Simulation summary

bare Ru(0001), reaction Ru(tmm)(CO)3 → C7H5O3Ru* + H* (by C-H scission; Ru(tmm)(CO)3 = tricarbonyl(trimethylenemethane)ruthenium) at a full inhibitor layer of ethanol (bound by EtOH → C2H5O* + ½ H2; 5.7 per nm²), less one molecule per cell,, 1.57 nm² cell; optB88-vdW//r2SCAN+rVV10 (remark: not checked against measurements; no path to this product was searched; the inhibitors move aside, over an unknown barrier); reaction energy from the separated reactants to the adsorbed products -1.76 eV
MoBr<sub>2</sub>* → MoBr* + Br* on Mo(321); rev-vdW-DF2 (remark: this method puts whole depositions too far uphill); energy of reaction with all species adsorbed separately -0.28 eV